Computed values

At the transition-state theory on optB88-vdW//r²SCAN+rVV10 level, MoOCl4 adsorbed on a full inhibitor layer of ethanol (bound by EtOH + OH* → C2H5O* + H2O; 3.4 per nm²) on a-SiO<sub>2</sub> (4.1 OH/nm²) (in-plane cell area 1.45 nm², pressure of the gas 10 Pa) (remark: not checked against measurements; one patch of a glass that a learned potential made; the slab has a lower form; with estimated vibrations) shows a log10 of the equilibrium fractional coverage by the intact molecule at 400 °C, ignoring reactions of -7.1.
According to transition-state theory on rev-vdW-DF2//r²SCAN+rVV10, tetrakis(dimethylamido)hafnium adsorbed on a full inhibitor layer of methanesulfonic acid (bound by MeSO3H → CH3SO3* + ½ H2; 6.1 per nm²) on clean W(110) surface (in-plane cell area 1.48 nm², pressure of the gas 10 Pa) (remark: not checked against measurements; with estimated vibrations) has a log10 of the equilibrium fractional coverage by the intact molecule at 250 °C, ignoring reactions of -9.8.
According to transition-state theory on optB88-vdW//r²SCAN+rVV10, (diisopropylamino)silane adsorbed on a full inhibitor layer of butanethiol (bound by BuSH → C4H9S* + ½ H2; 6.1 per nm²) on bare Cu(111) (1.48 nm² cell, gas at 10 Pa) (remark: not checked against measurements; with estimated vibrations) has a log10 of the equilibrium fractional coverage by the intact molecule at 250 °C, ignoring reactions of -9.2.
At the transition-state theory on rev-vdW-DF2//r²SCAN+rVV10 level, MoO2Cl2 adsorbed on a full inhibitor layer of bis(dimethylamino)dimethylsilane (bound by SiMe2(NMe2)2 + H* → SiC4H12N* + C2H7N; 3.1 per nm²), less one molecule per cell, on a-Ta<sub>2</sub>O<sub>5</sub> (4.7 OH/nm²) (in-plane cell area 1.27 nm², pressure of the gas 10 Pa) (remark: not checked against measurements; a better pose may have been missed; one patch of a glass that a learned potential made; the slab has a lower form; with estimated vibrations) shows a log10 of the equilibrium fractional coverage by the intact molecule at 400 °C, ignoring reactions of -10.4.
At the transition-state theory on optB88-vdW//r²SCAN+rVV10 level, (diisopropylamino)silane adsorbed on clean Ru(0001) surface (in-plane cell area 1.01 nm², pressure of the gas 10 Pa) (remark: not checked against measurements; a lower, reacted state exists) shows a log10 of the equilibrium fractional coverage by the intact molecule at 250 °C, ignoring reactions of -4.7.
At the transition-state theory on optB88-vdW//r²SCAN+rVV10 level, RuO4 adsorbed on a full inhibitor layer of 1,2,4-triazole (bound by triazole + NH2* → C2H2N3* + NH3; 3.4 per nm²) on amorphous Si3N4 with 4.3 NH2 and 4.3 NH per nm² (1.16 nm² cell, gas at 10 Pa) (remark: not checked against measurements; one patch of a glass that a learned potential made; the slab has a lower form; with estimated vibrations) shows a log10 of the equilibrium fractional coverage by the intact molecule at 250 °C, ignoring reactions of -5.7.
At the transition-state theory on rev-vdW-DF2//r²SCAN+rVV10 level, bis(cyclopentadienyl)dihydridomolybdenum adsorbed on a full inhibitor layer of acetylacetone (enol) (bound by Hacac → C5H7O2* + ½ H2; 3.4 per nm²) on clean TiN(100) (in-plane cell area 1.78 nm², pressure of the gas 10 Pa) (remark: not checked against measurements; with estimated vibrations) shows a log10 of the equilibrium fractional coverage by the intact molecule at 250 °C, ignoring reactions of -9.2.
At the transition-state theory on HSE06-D3(BJ)//r²SCAN+rVV10 level, tetrakis(dimethylamido)hafnium adsorbed on a full inhibitor layer of trichloro(propyl)silane (bound by Si(nPr)Cl3 + H* → SiC3H7Cl2* + HCl; 2.5 per nm²), less one molecule per cell, on amorphous HfO2 with 6.7 OH per nm² (1.19 nm² cell, gas at 10 Pa) (remark: not checked against measurements; one patch of a glass that a learned potential made; with estimated vibrations) shows a log10 of the equilibrium fractional coverage by the intact molecule at 250 °C, ignoring reactions of -5.1.
At the transition-state theory on rev-vdW-DF2//r²SCAN+rVV10 level, MoO2Cl2 adsorbed on a full inhibitor layer of ethanethiol (bound by EtSH → C2H5S* + ½ H2; 5.9 per nm²), less one molecule per cell, on clean Mo(110) surface (in-plane cell area 1.54 nm², pressure of the gas 10 Pa) (remark: not checked against measurements; it binds more strongly between the inhibitors; the adsorbed precursor is ionized, so this holds only at about one per cell; with estimated vibrations) shows a log10 of the equilibrium fractional coverage by the intact molecule at 400 °C, ignoring reactions of -6.7.
At the transition-state theory on rev-vdW-DF2//r²SCAN+rVV10 level, MoOCl4 adsorbed on a full inhibitor layer of butylphosphonic acid (bound by BuPO3H2 + OH* → PC4H10O3* + H2O; 5.4 per nm²), less one molecule per cell, on amorphous Al2O3 with 7.2 OH per nm² (1.11 nm² cell, gas at 10 Pa) (remark: not checked against measurements; one patch of a glass that a learned potential made; the reference layer relaxed to a lower form; the slab has a lower form; with estimated vibrations) shows a log10 of the equilibrium fractional coverage by the intact molecule at 400 °C, ignoring reactions of -7.4.
According to transition-state theory on ωB97M-V//r²SCAN+rVV10, H2 adsorbed on amorphous TiO2 with 4.1 OH per nm², carrying the product of O-H* + MoOF4 → O-MoOF3* + HF (1.46 nm² cell, gas at 10 Pa) (remark: not checked against measurements; one patch of a glass that a learned potential made; the reference surface relaxed to a lower form) has a log10 of the equilibrium fractional coverage by the intact molecule at 250 °C, ignoring reactions of -8.1.
At the transition-state theory on r²SCAN+rVV10 level, MoO2Cl2 adsorbed on a full inhibitor layer of pyridine (bound by pyridine → C5H4N* + H*; 3.8 per nm²), less one molecule per cell, on bare C54-TiSi2(001) (1.57 nm² cell, gas at 10 Pa) (remark: not checked against measurements; the slab has a lower form; with estimated vibrations) shows a log10 of the equilibrium fractional coverage by the intact molecule at 400 °C, ignoring reactions of -1.6.
At the transition-state theory on r²SCAN+rVV10 level, bis(ethylcyclopentadienyl)ruthenium adsorbed on a full inhibitor layer of trimethoxy(propyl)silane (bound by Si(nPr)(OMe)3 + H* → SiC5H13O2* + CH4O; 2.0 per nm²) on a-WO<sub>3</sub> surface (4.1 OH nm⁻²) representing the native oxide of tungsten (in-plane cell area 1.46 nm², pressure of the gas 10 Pa) (remark: not checked against measurements; one patch of a glass that a learned potential made; with estimated vibrations) shows a log10 of the equilibrium fractional coverage by the intact molecule at 250 °C, ignoring reactions of -7.7.
At the transition-state theory on optB88-vdW//r²SCAN+rVV10 level, tetrakis(dimethylamido)hafnium adsorbed on a full inhibitor layer of (dimethylamino)trimethylsilane (bound by SiMe3(NMe2) + H* → SiC3H9* + C2H7N; 3.0 per nm²), less one molecule per cell, on hydroxylated m-ZrO<sub>2</sub>(-111) surface (4.5 bridging OH/nm²) (in-plane cell area 1.33 nm², pressure of the gas 10 Pa) (remark: not checked against measurements; with estimated vibrations) shows a log10 of the equilibrium fractional coverage by the intact molecule at 250 °C, ignoring reactions of -10.4.
At the transition-state theory on r²SCAN+rVV10 level, tetrakis(dimethylamido)hafnium adsorbed on a full inhibitor layer of butylphosphonic acid (bound by BuPO3H2 + H* → PC4H10O3* + H2; 5.1 per nm²) on Si(100)-(2×1) with two H per dimer, one on each dimer atom (in-plane cell area 1.18 nm², pressure of the gas 10 Pa) (remark: not checked against measurements; with estimated vibrations) shows a log10 of the equilibrium fractional coverage by the intact molecule at 250 °C, ignoring reactions of -7.9.